DFT results

## Ni4GdP2 (211) (No. 136), outermost layer Ni, subsurface NiP
DFT-r2SCAN results
surface energy σ: 1.55 J/m^2

## diamond cubic Si (Fd-3m), Ge on Si's site next to a vacancy of Si
DFT-HSE06 results
remark: shallow levels aren't counted
highest charge state in which the defect is stable: 2 e

## Zn2YbAs2 (10-10) (No. 164), outermost layer half a plane of Yb, subsurface ZnAs
DFT-r2SCAN results
surface energy σ: 0.88 J/m^2

## Zr2TeSe3 (Cc)
r2SCAN+rVV10 results
ΔE_f: -1.43 eV per atom

## iron pernitride (010) (No. 58), outermost layer N, subsurface Fe
DFT-r2SCAN results
atom-projected moment m of the Fe atoms closest to the surface: 2.41 μ_B

## Hg3MgTe4 (No. 215), Li_Hg, at the defect's most favorable μ limit
r2SCAN+rVV10 with HSE06 band edges results
formation energy with the Fermi level at midgap: 0.40 eV

## C16H12MnN2O4 (No. 2)
r2SCAN+rVV10 results
monolayer thickness excluding van der Waals radii: 7.53 angstrom
stacking period per layer in the parent crystal: 7.13 angstrom
shortest interlayer contact: 2.16 angstrom

## AgCaSbTe3 (No. 11), V_Ag
DD-RSH-CAM results
(0/-1) thermodynamic transition level above the valence band edge: 0.00 eV
(0/-1) thermodynamic transition level below the conduction band edge: 1.23 eV